First-principles data

r²SCAN+U gives Cs2RbMn2F7 (I4/mmm, no. 139) an electron density of states mass of 0.46 m_e, an effective density of conduction states at 300 K of 7.8e+18 per cm³, a distance to the next conduction band of its spin of 0.69 eV, a hole mass of 39 m_e, a hole density of states mass of 26 m_e and an effective density of valence states at 300 K of 3.3e+21 per cm³.
r²SCAN gives KNd(SO4)2 (P-1, no. 2) an electron density of states mass of 11 m_e, an effective density of conduction states at 300 K of 9.4e+20 per cm³, a distance to the next conduction band of 0.12 eV, a hole mass of 13 m_e, a hole density of states mass of 12 m_e and an effective density of valence states at 300 K of 1.1e+21 per cm³.
r²SCAN predicts that Rb2Pa(BO3)2 (R-3m, no. 166) has an electron density of states mass of 1.9 m_e, an effective density of conduction states at 300 K of 6.6e+19 per cm³, a distance to the next conduction band of its spin of 0.24 eV, a hole density of states mass of 19 m_e and an effective density of valence states at 300 K of 2.1e+21 per cm³.
r²SCAN predicts that K2MgMo2O8·2H2O (P-1, no. 2) has an electron density of states mass of 3.9 m_e, an effective density of conduction states at 300 K of 2e+20 per cm³, a distance to the next conduction band of 0.07 eV, a hole mass of 9.5 m_e, a hole density of states mass of 12 m_e and an effective density of valence states at 300 K of 1.1e+21 per cm³.
r²SCAN gives TbN (Fm-3m) an electron density of states mass of 0.52 m_e, an effective density of conduction states at 300 K of 9.4e+18 per cm³, a hole mass of 0.46 m_e, a hole density of states mass of 1.2 m_e, an effective density of valence states at 300 K of 3.2e+19 per cm³ and a distance to the next valence band of 0.00 eV.
r²SCAN+rVV10 gives Cs2PaSeI5 (I4mm, no. 107) an electron density of states mass of 26 m_e, an effective density of conduction states at 300 K of 3.4e+21 per cm³, a distance to the next conduction band of 0.09 eV, a hole mass of 1.6 m_e, a hole density of states mass of 4.3 m_e and an effective density of valence states at 300 K of 2.3e+20 per cm³.
r²SCAN+U predicts that Na3Sc2MoO6 (C2/m, no. 12) has an electron density of states mass of 5.4 m_e, an effective density of conduction states at 300 K of 3.1e+20 per cm³, a distance to the next conduction band of its spin of 0.29 eV, a hole mass of 5.2 m_e, a hole density of states mass of 13 m_e and an effective density of valence states at 300 K of 1.2e+21 per cm³.
r²SCAN predicts that K6HgF8 (R-3, no. 148) has an electron density of states mass of 1.1 m_e, an effective density of conduction states at 300 K of 2.7e+19 per cm³, a distance to the next conduction band of 3.14 eV, a hole density of states mass of 44 m_e, an effective density of valence states at 300 K of 7.2e+21 per cm³ and a distance to the next valence band of 0.00 eV.
r²SCAN+rVV10 predicts that Rb2CuMnS4 (Fddd, no. 70) has an electron density of states mass of 1.3 m_e, an effective density of conduction states at 300 K of 3.6e+19 per cm³, a distance to the next conduction band of its spin of 0.00 eV, a distance to the conduction bottom of the other spin of 1.02 eV, a hole mass of 0.89 m_e and a hole density of states mass of 2.2 m_e.
r²SCAN+U+rVV10 predicts that Na2CeMnCl8 (P2/m, no. 10) has an electron density of states mass of 26 m_e, an effective density of conduction states at 300 K of 3.3e+21 per cm³, a distance to the next conduction band of its spin of 0.08 eV, a distance to the conduction bottom of the other spin of 0.05 eV, a hole mass of 3.0 m_e and a hole density of states mass of 3.8 m_e.
r²SCAN+rVV10 predicts that Na2LaBiSe4 (P2/m, no. 10) has an electron density of states mass of 0.54 m_e, an effective density of conduction states at 300 K of 9.8e+18 per cm³, a distance to the next conduction band of 0.88 eV, a hole mass of 0.55 m_e, a hole density of states mass of 0.70 m_e and an effective density of valence states at 300 K of 1.5e+19 per cm³.
r²SCAN+rVV10 gives C5H7I3N2 (P-1, no. 2) an electron density of states mass of 4.7 m_e, an effective density of conduction states at 300 K of 2.5e+20 per cm³, a distance to the next conduction band of 0.33 eV, a hole mass of 3.0 m_e, a hole density of states mass of 5.3 m_e and an effective density of valence states at 300 K of 3e+20 per cm³.
r²SCAN predicts that RbGaO2 (I-42d, no. 122) has an electron density of states mass of 0.37 m_e, an effective density of conduction states at 300 K of 5.6e+18 per cm³, a distance to the next conduction band of 3.19 eV, a hole mass of 5.0 m_e, a hole density of states mass of 9.2 m_e and an effective density of valence states at 300 K of 7e+20 per cm³.
r²SCAN+U predicts that La2CuMnO6 (C2/m) has an electron density of states mass of 2.2 m_e, an effective density of conduction states at 300 K of 8.4e+19 per cm³, a distance to the next conduction band of its spin of 1.31 eV, a hole mass of 0.98 m_e, a hole density of states mass of 2.0 m_e and an effective density of valence states at 300 K of 6.9e+19 per cm³.
r²SCAN+U predicts that Ca3Cr2O7 (Cmc21, no. 36) has an electron density of states mass of 10 m_e, an effective density of conduction states at 300 K of 8.1e+20 per cm³, a distance to the next conduction band of its spin of 0.00 eV, a hole mass of 4.0 m_e, a hole density of states mass of 8.3 m_e and an effective density of valence states at 300 K of 6e+20 per cm³.
r²SCAN+U predicts that Cs3FeF6 (Fm-3m, no. 225) has an electron density of states mass of 40 m_e, an effective density of conduction states at 300 K of 6.3e+21 per cm³, a distance to the next conduction band of its spin of 0.00 eV, a hole density of states mass of 30 m_e, an effective density of valence states at 300 K of 4.1e+21 per cm³ and a distance to the next valence band of its spin of 0.00 eV.
r²SCAN+rVV10 gives BaSrMnS3 (Cmcm) an electron density of states mass of 0.63 m_e, an effective density of conduction states at 300 K of 1.3e+19 per cm³, a distance to the next conduction band of its spin of 0.35 eV, a hole mass of 3.3 m_e, a hole density of states mass of 5.4 m_e and an effective density of valence states at 300 K of 3.2e+20 per cm³.
r²SCAN gives Ba2As6O11 (P1, no. 1) an electron density of states mass of 6.8 m_e, an effective density of conduction states at 300 K of 4.4e+20 per cm³, a distance to the next conduction band of 0.22 eV, a hole mass of 5.3 m_e, a hole density of states mass of 4.9 m_e and an effective density of valence states at 300 K of 2.7e+20 per cm³.
r²SCAN predicts that Rb3AmF8 (I4/mmm, no. 139) has an electron density of states mass of 19 m_e, an effective density of conduction states at 300 K of 2.1e+21 per cm³, a distance to the next conduction band of its spin of 0.00 eV, a distance to the conduction bottom of the other spin of 1.39 eV, a hole mass of 15 m_e and a hole density of states mass of 9.3 m_e.
r²SCAN gives NaOs(PO4)2 (C2/m, no. 12) an electron density of states mass of 12 m_e, an effective density of conduction states at 300 K of 1.1e+21 per cm³, a distance to the next conduction band of its spin of 0.17 eV, a hole mass of 3.0 m_e, a hole density of states mass of 4.7 m_e and an effective density of valence states at 300 K of 2.5e+20 per cm³.
r²SCAN gives KBrO2F2 (Cmcm, no. 63) an electron density of states mass of 20 m_e, an effective density of conduction states at 300 K of 2.3e+21 per cm³, a distance to the next conduction band of 0.00 eV, a hole mass of 5.0 m_e, a hole density of states mass of 10 m_e and an effective density of valence states at 300 K of 8.1e+20 per cm³.
r²SCAN predicts that Li3AlGeO5 (Pna21, no. 33) has an electron density of states mass of 0.51 m_e, an effective density of conduction states at 300 K of 9.2e+18 per cm³, a distance to the next conduction band of 0.47 eV, a hole mass of 13 m_e, a hole density of states mass of 17 m_e and an effective density of valence states at 300 K of 1.7e+21 per cm³.
r²SCAN predicts that Tl3Y(PO4)2 (P-3m1, no. 164) has an electron density of states mass of 1.4 m_e, an effective density of conduction states at 300 K of 4.1e+19 per cm³, a distance to the next conduction band of 0.66 eV, a hole mass of 4.9 m_e, a hole density of states mass of 11 m_e and an effective density of valence states at 300 K of 9.6e+20 per cm³.
r²SCAN predicts that Ba3SnTa2O9 (P-3m1, no. 164) has an electron density of states mass of 5.7 m_e, an effective density of conduction states at 300 K of 3.4e+20 per cm³, a distance to the next conduction band of 0.00 eV, a hole mass of 0.60 m_e, a hole density of states mass of 0.56 m_e and an effective density of valence states at 300 K of 1.1e+19 per cm³.